{"formula": "aqueous cleavage of the Ge-O bond of GeF3-OSiH3 (a cluster model of SiGe's oxide) by H2O2 (keeping its O-O bond)", "case": "3 further explicit waters, etchant at 1 mol/L, associative path", "xc": "LC-ωPBE-D3(BJ)/SMD//B3LYP-D4", "remark": "this method missed its lab check; in ωB97M-V/SMD it lies below a neighboring minimum, so is no barrier from that side", "Gibbs energy ΔG of transition state 3 (hydrogen transfer step) with respect to infinitely separated reactants at 25 °C [kJ mol⁻¹]": -13.1}